{"compound": "gas-phase dissociative ionization e⁻ + tBu → Me2C=CH2⁺ + H + 2 e⁻", "system": "parent molecule: tert-butyl radical", "method": "B2GP-PLYP-D3(BJ)//ωB97X-D3(BJ)", "remark": "not checked against measurements", "thermodynamic energy threshold E_thr at 0 K [eV]": 10.46}
{"compound": "dehydrated a-SiO2 (strained, exposed Si sites, 1.4 free OH nm⁻²)", "system": "C atom (bonded to 2 O and C) of intact adsorbed acetic acid, surface coverage 0.69 nm⁻²", "method": "r²SCAN on r²SCAN+rVV10 geometries", "remark": "one small patch, and a learned potential made the glass; the surface is metastable, as it has a lower form; at best metastable, as a reacted form is lower; less sure, as electrons probably drifted into a level that the hole pulls down", "C Bader charge (core-hole state, incl. hole charge) [e]": 0.47, "ΔN_Bader of the adsorbate (core-hole state minus ground state, overestimates charge transfer)": 0.31}
{"compound": "hydroxylated monoclinic HfO2(-111), with 2.3 terminal OH and 2.3 bridging OH per nm²", "system": "band of the O-H stretch of OH bonded to Hf (one mode per cell) at the reacting site before the step O-H* + SiMe3(NMe2) → O-SiMe3* + HNMe2, 1.3 nm² cell", "method": "DFT (PBEsol)", "remark": "not checked against measurements", "surface-normal component of the infrared intensity per cell [km/mol]": 11}
{"compound": "dissociative electron attachment to gas-phase InI producing In⁻ and I", "method": "PBE0-D3(BJ)//ωB97X-D3(BJ)", "remark": "not checked against measurements; an atom's spin-orbit lowering may be too small", "thermodynamic energy threshold E_thr at 0 K [eV]": 2.87}